Computed values

* Sc$_4$S$_3$Se$_3$, Se$_{S}^{0}$ (6-fold site) in a sheet, supercell of 20 atoms: GGA-PBE CBM depth below vacuum 4.94 eV
* AlCl3 (space group C2/m), sheet, 2 layers: PBE+D3(BJ) ionization potential (IP) 7.82 eV
* AlCu (space group R-3m): GGA-PBE lattice parameter along the a axis 2.789 Å, c-axis lattice parameter 12.37 Å, density ρ 5.410 g/cc, average nearest-neighbor distance 2.616 Å, minimum nearest-neighbour distance 2.616 Å [experiment: AlCu (body-centered orthorhombic): density 5.13 g/cm³]
* ReW$_4$ (space group C2/m), (1 0 0) surface plane, d$_{slab}$ = 6.5 Å: GGA-PBE surface energy γ 3.64 J/m^2
* Mo$_2$WTaSi$_8$ (space group Cmm2): GGA-PBEsol volume per atom 13.6 Å3/atom
* NbVO$_4$ (space group Cmmm): GGA-PBEsol DOS within ~0.4 eV of E$_F$ 0.538 states/eV per atom, spin polarization around the Fermi energy 76.78 %, maximum local spin moment 1.487 μB
* rhombohedral LaOF, (0001) surface plane, d$_{slab}$ = 20.1 Å: r2SCAN+rVV10 ionization potential (IP) 5.83 eV
* AlS (space group P6$_3$mc), Sb$_{S}$ (site 1 of 4), on 1 of 24 sublattice sites: PBE+D3(BJ) total magnetization of the cell 1 μB, maximum local spin moment 0.193 μB
* argutite (GeO$_2$), (1 1 0) surface plane, d$_{slab}$ = 6.3 Å: LDA ionization potential (IP) 8.37 eV
* AlGaScLuO$_6$ (space group R3): GGA-PBE (remark: doubtful: the cell and its end members may not have kept one structure) energy relative to the composition-weighted average of Lu$_2$GaAlO$_6$ and Sc$_2$GaAlO$_6$ in their R3 forms 2.907 meV per atom
* Ga4Al3Sb7 (space group R3m), neutral Ga-on-Sb antisite (site 7 of 7), 42-atom cell, from the pure elements: GGA-PBEsol (remark: doubtful: it relaxed to a cell whose proportions differ from the given one's by over 8%) formation energy E$_f$ 1.55 eV
* TiCo7Al6 (space group P4/mmm): GGA-PBE lattice parameter along the a axis 2.887 Å, c-axis lattice parameter 19.89 Å
* CaCoNiAs2 (space group I-4m2), (100) surface, 6.0 Å film: GGA-PBEsol surface energy γ 1.20 J/m^2
* Sn$_2$Si$_3$C$_4$Ge (space group Cm), Ge$_{Si}^{0}$ (site 2 of 3), supercell of 30 atoms: GGA-PBEsol DOS within ~0.4 eV of E$_F$ 0.162 states/eV per atom
* InAl$_5$As$_5$P (space group Cm): MACE-MPA-0+D3(BJ) (machine-learned potential) modulus of rigidity (Hill average) 34.17 GPa, Hill Young's modulus E$_H$ 90.60 GPa, ω$_{max}$(Γ) of the simulation cell 416.1 cm-1, energy relative to the composition-weighted average of Al$_5$InP$_6$ and Al$_5$InAs$_6$ in their Cm forms -3.281 meV per atom
* Ta$_2$CaO$_6$ (space group P4$_2$/mnm), (1 0 0) surface plane, d$_{slab}$ = 9.8 Å: LDA (remark: doubtful: it includes the strain energy of another functional's geometry) surface energy γ 1.07 J/m^2
* NbRu2Al (space group Fm-3m), (110) surface, 8.7 Å film: PET-OMat-S (machine-learned potential) surface energy γ 2.53 J/m^2
* hcp Pb (space group P63/mmc), (0001) surface, 8.7 Å film: GGA-PBEsol DOS within ~0.2 eV of E$_F$ 0.865 states/eV per atom
* Ga$_2$Te$_5$ (space group I4/m), (1 0 0) surface plane, d$_{slab}$ = 7.9 Å: r2SCAN+D3(BJ) ionization potential (IP) 5.60 eV
* BN (space group P$\bar{6}$m2), freestanding sheet, layer count 4: SCAN (remark: doubtful) CBM depth below vacuum 1.28 eV [experiment: BN (cubic, F-43m): electron affinity -0.3 eV]
* B3 MgO: rigid-ion Morse (force field) ω$_{max}$(Γ) of the simulation cell 582.6 cm-1
* CsCl-type CoHf, (1 1 0) surface plane, d$_{slab}$ = 6.6 Å: GGA-PBEsol (remark: not the ground state; doubtful) net magnetic moment μ 0.03 μB/atom
* Al$_5$P$_3$Sb$_2$ (space group R3m), v$_{P}^{0}$ (site 1 of 3), 40-atom cell, μ$_i$ = μ$_i$(pure element): GGA-PBE (remark: doubtful) formation energy E$_f$ 3.29 eV
* SnPbS$_2$ (space group C2/m): PET-OMat-S (machine-learned potential) volume per atom 26.0 Å3/atom
* Pb$_3$K$_2$C$_3$O$_9$F$_2$ (space group P6$_3$/mmc), freestanding sheet, layer number N = 1: PBE+D3(BJ) ionization potential (IP) 5.10 eV
* MgKSb (space group P6$_3$mc), (10$\bar{1}$0) surface plane, d$_{slab}$ = 8.3 Å: GGA-PBEsol CBM depth below vacuum 1.87 eV
* wurtzite AlP (space group P63mc): GGA-PBEsol formation energy -0.57 eV per atom [experiment: AlP (F-43m): formation enthalpy -166.5 kJ/mol (single crystal, 298 K)]
* ZrHfCo$_4$Si$_4$ (space group C2/m): r2SCAN+rVV10 (remark: doubtful: it includes the strain energy of another functional's geometry) formation energy -0.75 eV per atom
* ZnSnBr6 (space group R3), sheet, 2 layers: HSE06@PBE CBM depth below vacuum 4.93 eV
* Ti, film with its surfaces parallel to the (0001) planes, approximately 12 Å thick, with Ta on the outermost Ti sites: GGA-PBEsol calculated bandgap energy 0.00 eV
* Cd2SSe (space group P3m1), (11-20) surface, 4.2 Å film: LAK ionization potential (IP) 6.29 eV
* TaTe2 (space group P63/mmc), sheet, 2 layers: optB88-vdW (remark: doubtful) electron work function 4.48 eV